Simulation summary

RPBE gives substitutional silicon paired with a vacancy in alpha-cobalt (in the lowest form on its migration path) a local moment on the solute of -0.1 μB and a change in the total moment from the defect of -3.6 μB.